First-principles data

monoclinic HfO2 (space group P21/c), C on O's site next to La on Hf's site, on the O site with 4 Hf neighbours at a mean 2.20 Å, net spin 0 μB at charge -1 and 1 μB at charge -2, in a metastable form at charge -2 | DD-r2SCAN (remark: a lower electronic state was found; from an extrapolated curve; such barriers missed their lab check, and real ones can be far lower) | classical barrier to electron trapping by the defect in charge state -1, from configuration-coordinate curves 0.05 eV | ΔE_b for e⁻ capture (Marcus), initial charge state -1 0.00 eV
bare β-Ga₂O₃ (010) surface, surface O atom (bonded to 2 Ga, and to Hf of the adsorbate; 0.1 Å below the adsorbate-free surface's top heavy atom) beside intact adsorbed HfCl4, adsorption density 0.73 nm⁻² | r2SCAN+rVV10 (remark: the surface is metastable, as it has a lower form; at best metastable, as a reacted form is lower; a bond of the surface opens) | shortest O–Ga bond length 1.88 Å | distance from O to its farthest bonded Ga neighbor 1.90 Å | O(surface)-Hf(adsorbate) bond distance 2.06 Å